DFT results

| Compound | Symmetry | System | Theory | Remark | Calculated smallest direct gap [eV] |
|---|---|---|---|---|---|
| AlGaSb2 | R3m, #160 | - | GW (G0W0@PBE) | - | 0.639 |
| sulvanite-type Cu3S4Ta | - | - | LDA (VWN) | - | 2.321 |
| GeSi3 | P3m1, #156 | under biaxial strain of +2.4% in the (0001) plane | PBE0 | doubtful: the step to a band edge, which was taken from another method's bands, may not hold here | 1.609 |
| spinel MgRh2O4 | Fd-3m | -3% uniaxial strain along [001], other dimensions held | HSE06@PBE | doubtful: the step to a band edge, which was taken from another method's bands, may not hold here | 2.905 |